Calculated properties

At the DFT (r2SCAN) level, MoAlF$_6$ (Fm$\bar{3}$m, #225) shows an enthalpy of formation of -3.22 eV/atom.